First-principles data

## hydroxylated α-cristobalite SiO2(101) with 4.9 single silanols per nm², reaction Hf-O-H* + ZnEt2 → Hf-O-ZnEt* + C2H6 (next cycle's ligand exchange; following O-H* + HfCl4 → O-HfCl3* + HCl and then O-HfCl3* + H2O → O-HfCl2(OH)* + HCl and then O-HfCl2(OH)* + H2O → O-HfCl(OH)2* + HCl and then O-HfCl(OH)2* + H2O → O-Hf(OH)3* + HCl; the grafted Hf is bonded to one O and one OH of the surface), in-plane supercell area 1.63 nm²
rev-vdW-DF2//r²SCAN+rVV10 results
remark: r2SCAN+rVV10 missed its lab check on barriers
activation energy with respect to the adsorbed reactant: 0.76 eV
saddle-point energy relative to the separated reactants: 0.20 eV
Ea,rev (from adsorbed products): 1.61 eV
Ea,overall incl. desorption (largest energy increase from any state to a later one): 0.76 eV